DFT results

| compound | symmetry | theory | result |
|---|---|---|---|
| PbFCl-type ClOPm | - | r2SCAN | nearest-neighbour bond length d(Pm–O) 2.32 Å; nearest-neighbour bond length d(Pm–Cl) 3.09 Å |
| monoclinic FeNaO7V2 | C2, No. 5 | r2SCAN+U | mean local plus induced spin moment per Fe atom 5 Bohr magnetons |